Simulation summary

crystal; symmetry; functional; remark; mixing energy relative to CdAl4P4S and CdAl4As4S in the R3m structure [meV per atom]
CdAl4AsP3S; Pm; HSE06 hybrid DFT; doubtful: it includes the strain energy of another functional's geometry; 2.266